DFT results

K<sub>4</sub>GeO<sub>4</sub> (P-1) was studied in the learned potential PET-MAD, at its own relaxed structure and not DFT's, where its equilibrium volume predicted by a machine-learned interatomic potential equals 18.03 Å^3/atom, its formation energy E<sub>f</sub> from a purely MLIP-based relaxation equals -1.814 eV per atom and its ML-predicted energy above hull at the ML-relaxed geometry equals 17 meV per atom.

Tl<sub>3</sub>ScF<sub>6</sub> (Fm-3m) was studied in DD-r²SCANH with spin-orbit coupling, where its calculated band gap equals 5.11 eV.

Lu<sub>5</sub>Pt<sub>3</sub> (P6<sub>3</sub>/mcm) was studied in r²SCAN, where its ρ<sub>calc</sub> equals 13.74 g/cm3, its E<sub>hull</sub> (compound itself excluded from the hull) equals 29 meV per atom, its crystal binding energy relative to isolated atoms equals 5.94 eV per atom and its N(E<sub>F</sub>) equals 0.77 per eV per atom.

Within r²SCAN, L10 FeAu is found to have a ρ<sub>calc</sub> of 13.93 g/cm3, an E<sub>hull</sub> (compound itself excluded from the hull) of 111 meV per atom, a crystal binding energy relative to isolated atoms of 3.93 eV per atom and a N(E<sub>F</sub>) of 0.53 per eV per atom.

CsKMn<sub>2</sub>N<sub>4</sub> (F-43m) was studied in r²SCAN, where its magnetic moment equals 0.00 μ_B/atom.

Within r²SCAN+rVV10, Th<sub>2</sub>SnSe<sub>5</sub> (Amm2) is found to have an average volume per atom of 26.6 Å^3/atom.

Within GGA-PBE, NbCo<sub>3</sub>B<sub>4</sub> (P6<sub>3</sub>/m) is found to have an average volume per atom of 8.8 Å^3/atom.

Within HSE06, SrAgP (P-6m2) is found to have a calculated band gap of 0.00 eV.

MnCo (P4/mmm) was studied in GGA-PBE, where its magnetic moment equals 0.00 μ_B/atom.

Within GGA-PBE, K<sub>2</sub>Au (I4/mcm) is found to have a calculated band gap of 0.00 eV.

NH<sub>4</sub>FeSe<sub>2</sub> (C2/m) was studied in r²SCAN+rVV10, where its ΔH<sub>f</sub> equals -0.41 eV per atom.

Within r²SCAN, Y<sub>2</sub>OsIr<sub>3</sub>B<sub>4</sub> (C2) is found to have an average volume per atom of 14.6 Å^3/atom.

Li5Fe3O8 (P2/m) was studied in PBE+U, where its magnetic moment equals 0.00 μ_B/atom.

Cs<sub>7</sub>Fe<sub>4</sub>As<sub>4</sub>I<sub>5</sub> (P4/mmm) was studied in r²SCAN, where its ΔH<sub>f</sub> equals -1.03 eV per atom.

CsCo2F7 (P4/mmm) was studied in r²SCAN+U, where its ρ<sub>calc</sub> equals 4.17 g/cm3 and its E<sub>hull</sub> (compound itself excluded from the hull) equals 0 meV per atom.

Within r²SCAN, CeNi5Ga3 (Cmcm) is found to have a site magnetic moment (max.) of 0.96 Bohr magnetons and a modulus of the electron spin polarization P(E<sub>F</sub>) of 0.0 %.